Calculated properties

| Crystal | Space group | Case | experiment | Functional | Result |
|---|---|---|---|---|---|
| BaCu2O3 | I41/amd | - | - | r2SCAN+U | theoretical bandgap 1.46 eV |
| CaTiO3 (calcium titanium trioxide) | R3c | - | CaTiO3 (Pnma): density = 4.02 g/cm³ (ceramic, fired body) | r2SCAN | density ρ 3.98 g/cc; energy relative to competing phases 10 meV atom⁻¹; E_coh 6.50 eV/atom |
| FePd6Pt | Fm-3m | - | - | r2SCAN | compression modulus 197 GPa |
| FePd (iron palladium) | I41/amd | - | - | r2SCAN | ΔE_f -0.07 eV/atom |
| V5PdSb3 | P63/mcm | - | - | r2SCAN | shear modulus 32 GPa; modulus of elasticity 86 GPa |
| Bi6FeNb3O18 | P1 | - | - | HSE06 | theoretical smallest direct band-gap energy E_g,dir 3.72 eV; density ρ 8.06 g/cc; energy relative to competing phases 5 meV atom⁻¹ |
| VRu4Si3 | Im-3m | - | - | r2SCAN | shear modulus 141 GPa; modulus of elasticity 364 GPa |
| FeB7 | Imm2 | - | - | r2SCAN | ΔE_f 0.04 eV/atom |
| Co5Rh6Al5 | Pmma | double counting: fixed, kelvin: 600 | - | PBEsol+DMFT at 600 K with a fixed double counting, paramagnetic | PM-state E_gap (DMFT) 0.0 eV; mass enhancement m*/m from DFT+DMFT 2.20; Sommerfeld constant per formula unit calculated within DMFT 111.1 mJ/(mol K²); largest long-lived local moment along one axis in paramagnetic DMFT 1.10 μ_B; largest equal-time local moment along one axis in DMFT 1.74 μ_B |
| AlB2-type titanium diboride | P6/mmm | substrate: TiN(111) | - | r2SCAN | ε_misfit on TiN(111) (best simple lattice match) 1.1 %; epitaxial strain on TiN(111) at the optimal symmetry-conserving lattice match 1.1 %; epitaxial strain on TiN(111) (best simple symmetry-preserving lattice match) 1.1 %; minimum coincidence cell area A_min on TiN(111) for misfit up to 2% 8.00 Å² |
| Ba3Ti2VN6 | P4/nmm | - | - | r2SCAN | magnetic moment 0.00 μB per atom |
| Sc2WN4 | P21/m | - | - | r2SCAN | average volume per atom 14.3 Å³ per atom |
| Na2Li2AgCl5 (011) | Immm | - | - | r2SCAN | surface energy per unit area 0.24 J/m² |
| SnSiF | C2/m | - | - | r2SCAN+rVV10 | ΔE_f -1.32 eV/atom |
| Mo2Mn2ZnAl2B2 | Cmmm | - | - | r2SCAN | magnetic moment 0.00 μB per atom |
| Ag2CuPO4 | P21 | - | - | r2SCAN+rVV10 | theoretical bandgap 0.00 eV |